DFT results

## CdLaYAl (F-43m)
MACE-MPA-0 (machine-learned potential) results
lowest optical phonon at the zone centre (negative if imaginary): 83.51 cm⁻¹

## Cu₂WTa (Pm)
DFT-PBEsol results
density of states within about 0.2 eV of the Fermi level: 0.498 states/eV per atom
mean Fermi velocity: 4.251 10⁵ m/s
shear modulus (Hill average): 49.67 GPa
Young's modulus (Hill average): 138.4 GPa
Drude plasma energy (mean over directions): 5.023 eV
resistivity times mean free path, ρλ (mean over directions): 10.86 10⁻¹⁶ Ω m²